CaNa2GeCl6 (R3), at 1 GPa by GGA-PBEsol (remark: without LO-TO splitting) → highest phonon wavenumber at q = 0 (without LO–TO splitting) 248 1/cm
Pb3GaIn2Zn2Sr2 (C2) by HSE06 → DOS near EF (about ±0.2 eV) 0.271 states/eV per atom
ZnCu2SiS2Se2 (Fmm2), at 2 GPa by HSE06 (remark: without LO-TO splitting) → highest phonon wavenumber at q = 0 (without LO–TO splitting) 488 1/cm
scheelite-type LuVO4 (I41/a), +2.4% biaxial strain in the (110) plane by GGA-PBEsol → E_strained − E_unstrained 9.129 meV per atom, direction-averaged in-plane stress σip (positive for tension) 5.421 GPa